Computed values

Mo3S4 (space group Cm) | r²SCAN | net magnetic moment: 0.00 μB/atom
WMoReC3 (space group R3) | GGA-PBE | net magnetic moment: 0.00 μB/atom
Be3B11C2 (space group Cm) | r²SCAN | net magnetic moment: 0.00 μB/atom
K2V2O5 (space group P4/mmm) | r²SCAN+U (remark: the magnetic order is undecided) | net magnetic moment: 0.22 μB/atom
Ta5C2PCl (space group P-3m1) | r²SCAN+rVV10 | net magnetic moment: 0.00 μB/atom
CsCr2F6 (space group C2/m) | PBE+U | net magnetic moment: 0.78 μB/atom
CsCuCl3 (space group Pbcn) | r²SCAN | net magnetic moment: 0.00 μB/atom
Rb2NaIrF6 (space group Fm-3m) | r²SCAN | net magnetic moment: 0.00 μB/atom
MgZn2P2 (space group P-3m1) | GGA-PBE | net magnetic moment: 0.00 μB/atom
LaPdSi (space group I4_1md) | r²SCAN | net magnetic moment: 0.00 μB/atom
MnScF6 (space group P4/m) | r²SCAN+U | net magnetic moment: 0.00 μB/atom
β-MoCl3 | r²SCAN+rVV10 | net magnetic moment: 0.00 μB/atom
ZrSe (space group P6_3/mmc) | r²SCAN | net magnetic moment: 0.00 μB/atom
Cu2MgO2 (space group P-3m1) | GGA-PBE | net magnetic moment: 0.03 μB/atom
NaBi(BO3)2 (space group Pa-3) | r²SCAN | net magnetic moment: 0.00 μB/atom
MnGaO3 (space group C2/m) | r²SCAN+U+rVV10 | net magnetic moment: 0.00 μB/atom
Sr3Rh7Cu8 (space group Cmmm) | r²SCAN | net magnetic moment: 0.00 μB/atom
LaWRu4Ge3 (space group P4/mmm) | r²SCAN | net magnetic moment: 0.00 μB/atom
Hf3TeSe2S3 (space group Cmc2_1) | r²SCAN+rVV10 | net magnetic moment: 0.00 μB/atom
chalcopyrite LiInTe2 | r²SCAN | net magnetic moment: 0.00 μB/atom
UIrGa5 (space group P4/mmm) | GGA-PBE | net magnetic moment: 0.00 μB/atom
Ac3Au3Sb4 (space group I-43d) | r²SCAN+rVV10 | net magnetic moment: 0.00 μB/atom
AcMnO3 (space group Imma) | r²SCAN+U | net magnetic moment: 0.80 μB/atom
Pb2ZrTiO6 (space group P4mm) | GGA-PBE | net magnetic moment: 0.00 μB/atom
LiTlO2 (space group I41/amd) | r²SCANh | net magnetic moment: 0.00 μB/atom
Mg3Au (space group P-3c1) | r²SCAN | net magnetic moment: 0.00 μB/atom
Pa2Co3Si (space group P63/mmc) | r²SCAN | net magnetic moment: 0.00 μB/atom
BaNi2V2O8 (space group R-3) | GGA-PBE | net magnetic moment: 0.00 μB/atom
InAlSe3 (space group R3m) | r²SCAN | net magnetic moment: 0.00 μB/atom
Mn3Fe2O2F8 (space group Pbcn) | r²SCAN+U | net magnetic moment: 0.00 μB/atom
KAgF4 (space group I4/mcm) | HSE06 | net magnetic moment: 0.00 μB/atom
KBC5 (space group I-4m2) | r²SCAN | net magnetic moment: 0.00 μB/atom